{"formula": "Pt5Cu3Al2", "sg": "C2/m", "xc": "DFT (PBEsol)", "DOS near EF (about ±0.4 eV) [states/eV per atom]": 0.491}
{"formula": "CdSe₂Sn", "sg": "P4/mmm", "case": "In(Cd), 1/8 substitution", "xc": "r2SCAN meta-GGA", "DOS near EF (about ±0.4 eV) [states/eV per atom]": 0.191}
{"formula": "ThNi2Ge2", "sg": "I4/mmm", "case": "under +0.75% of biaxial strain in the (001) plane (on the ordered crystal's own axes)", "xc": "DFT (PBEsol)", "DOS near EF (about ±0.4 eV) [states/eV per atom]": 0.651}
{"formula": "AgAl₆", "sg": "C2/m", "case": "Pb(Al) (next to 2 Ag and 10 Al), dopant: Pb, 16.7%", "xc": "LDA (VWN)", "DOS near EF (about ±0.4 eV) [states/eV per atom]": 0.396}
{"formula": "CoNiSi₄", "sg": "C2/m", "xc": "DFT (PBE)", "DOS near EF (about ±0.4 eV) [states/eV per atom]": 0.185}
{"formula": "AlNiRuTi", "sg": "P4mm", "case": "Sc(Ti), dopant: Sc, 25%", "xc": "DFT (PBEsol)", "DOS near EF (about ±0.4 eV) [states/eV per atom]": 0.392}
{"formula": "ordered RuBr₁.₅I₁.₅", "sg": "Amm2", "xc": "PBE+D3(BJ)", "DOS near EF (about ±0.4 eV) [states/eV per atom]": 0.648}
{"formula": "Hf3TiN4", "sg": "Pm-3m", "case": "neutral Hf-on-Ti antisite, 32-atom cell", "xc": "DFT-LDA", "DOS near EF (about ±0.4 eV) [states/eV per atom]": 0.326}
{"formula": "CoLa₂Ni₇Zn₂", "sg": "P6̄m2", "xc": "DFT (PBE)", "DOS near EF (about ±0.4 eV) [states/eV per atom]": 0.896, "spin polarization around the Fermi energy [%]": -30.15, "maximum spin magnetic moment on a single atom [Bohr magnetons]": 1.099}
{"formula": "MoN", "sg": "P31c", "case": "neutral Mo vacancy (site 2 of 2), 48-atom cell", "xc": "r2SCAN meta-GGA", "DOS near EF (about ±0.4 eV) [states/eV per atom]": 0.397}
{"formula": "I₄Mo₂P₄ReW", "sg": "Pm", "xc": "r2SCAN meta-GGA", "DOS near EF (about ±0.4 eV) [states/eV per atom]": 0.514}
{"formula": "C₄NbSi₃", "sg": "P3m1", "case": "Liᵢ[0], 32-atom supercell", "xc": "DFT (PBEsol)", "DOS near EF (about ±0.4 eV) [states/eV per atom]": 0.331}
{"formula": "CaCuP", "sg": "P6₃/mmc", "case": "Au(Cu), 1/8 substitution", "xc": "r2SCAN meta-GGA", "remark": "doubtful: the average over energy may be far from the value at the Fermi level itself, and can even change the other way", "DOS near EF (about ±0.4 eV) [states/eV per atom]": 0.171}
{"formula": "Al₂CoNi", "sg": "P4/mmm", "xc": "revPBE", "DOS near EF (about ±0.4 eV) [states/eV per atom]": 0.558}
{"formula": "Ag₂O₄SnZn", "sg": "P3̄m1", "xc": "PW91", "remark": "doubtful: the average over energy may be far from the value at the Fermi level itself, and can even change the other way", "DOS near EF (about ±0.4 eV) [states/eV per atom]": 0.426}
{"formula": "HfN₆Nb₃Ta₂", "sg": "Pm", "case": "V(Nb)[0] (site 1 of 3), 24-atom supercell", "xc": "DFT (PBEsol)", "DOS near EF (about ±0.4 eV) [states/eV per atom]": 0.273}
{"formula": "B₂Ru₃Y", "sg": "Cmmm", "case": "Sr(Y), biaxial ε∥ = -1.6% on (101̄0), doping level 1/6", "xc": "DFT-LDA", "DOS near EF (about ±0.4 eV) [states/eV per atom]": 0.643}
{"formula": "ordered VS₁.₅Se₀.₅", "sg": "P3m1", "case": "Te(S) (site 3 of 3), 1/12 substitution", "xc": "DFT-LDA", "DOS near EF (about ±0.4 eV) [states/eV per atom]": 0.651, "spin polarization around the Fermi energy [%]": -7.73, "total magnetization of the cell [Bohr magnetons]": 4.732, "maximum spin magnetic moment on a single atom [Bohr magnetons]": 0.724}
{"formula": "Ge₃V", "sg": "Pm3̄n", "case": "Vac(V)[0], 32-atom supercell", "xc": "DFT-LDA", "DOS near EF (about ±0.4 eV) [states/eV per atom]": 0.680, "spin polarization around the Fermi energy [%]": -4.88, "total magnetization of the cell [Bohr magnetons]": 11.49, "maximum spin magnetic moment on a single atom [Bohr magnetons]": 1.891}
{"formula": "NaCl-type LaSb", "case": "V(La)[0], 32-atom supercell", "xc": "DFT-LDA", "DOS near EF (about ±0.4 eV) [states/eV per atom]": 0.359}
{"formula": "As₄P", "sg": "Cm", "case": "Sb(As) (site 3 of 8), 1/24 substitution", "xc": "r2SCAN meta-GGA", "DOS near EF (about ±0.4 eV) [states/eV per atom]": 0.124}
{"formula": "Al", "sg": "Fm3̄m", "xc": "PBE+D4", "DOS near EF (about ±0.4 eV) [states/eV per atom]": 0.416}
{"formula": "Cu₂Sc", "sg": "I4/mmm", "xc": "r2SCAN meta-GGA", "DOS near EF (about ±0.4 eV) [states/eV per atom]": 0.366}
{"formula": "ε-AuSn₂", "case": "Sn(Au)[0], 24-atom supercell", "xc": "LAK", "DOS near EF (about ±0.4 eV) [states/eV per atom]": 0.317}